Simulation summary

Experiment gives undoped MgGeP2 (sphalerite, F-43m) a band gap of 2.0 eV. hybrid DFT (HSE06) predicts that Ag substituting for Mg in MgGeP2 (space group I-42d) (25% Ag) has a calculated largest energy gap near the Fermi level of 1.524 eV and a calculated highest occupied to lowest unoccupied eigenvalue gap of 0.000 eV. HSE12s predicts that orthorhombic I3InSn (space group Cmcm) has a calculated largest energy gap near the Fermi level of 2.050 eV and a calculated highest occupied to lowest unoccupied eigenvalue gap of 2.050 eV.